DFT results

phonons alone in r²SCAN, at 300 K gives Ca2ZnSi (Amm2) (spin-orbit: if heavy) a phonon contribution to the electrical resistivity at 300 K at the r2SCAN level, with any spin-orbit coupling (SOC) correction included of 34.56 μΩ cm and an electron MFP at 300 K (r²SCAN, incl. SOC correction if any) of 8.9 nm.